At the DD-r²SCAN level, La on Hf's site next to a vacancy of O in monoclinic HfO2 [P21/c] (on the O site with 3 Hf neighbours at a mean 2.08 Å, net spin 0 μB at charge +1 and 1 μB at charge 0) (remark: such values missed their lab check) shows an emission width at 0 K (electron capture at charge +1) of 0.52 eV.